Simulation summary

According to DFT (r2SCAN), rhombohedral uranium plutonium oxide UPu6O12 (space group R-3) has a formation energy of -3.57 eV/atom.
According to DFT (r2SCAN), Mg3Ag2In (space group P4/mmm) has a formation energy of -0.18 eV/atom.
According to DFT (r2SCAN), tetragonal La-Zn-Ga compound La2ZnGa (space group P4/mmm) has a formation energy of -0.48 eV/atom.
At the DFT (r2SCAN) level, orthorhombic silver chromium tantalum sulfide Ag2Cr3TaS8 (space group Pmna) shows a formation energy of -0.89 eV/atom.
According to r2SCAN+rVV10, tetragonal Pb4GeTe5 (space group I4) has a formation energy of -0.38 eV/atom.
At the r2SCAN+rVV10 level, tetragonal bismuth indium telluride BiIn2Te4 (space group I4/m) shows a formation energy of -0.30 eV/atom.
At the DFT (r2SCAN) level, Pd2Zn2In (space group P4/mbm) shows a formation energy of -0.43 eV/atom.
At the DFT (r2SCAN) level, YNb3(PO4)6 (space group R3) shows a formation energy of -2.72 eV/atom.